First-principles data

compound  space group  system  functional  result
WFePt2  I4/mmm, #139  (100) facet, 5.7 Å thick film  hybrid DFT (HSE06)  work function φ 5.01 eV
Heusler Co2MnGa  Fm-3m  Cr substituting for Mn, 1 in 8  DFT (r2SCAN)  electronic DOS in a window of about ±0.4 eV centered on the Fermi energy 0.735 states/eV per atom; spin polarization P close to the Fermi level 23.83 %; net magnetic moment of the simulation cell (spin only) 33.23 μB; largest on-site spin moment 2.883 μB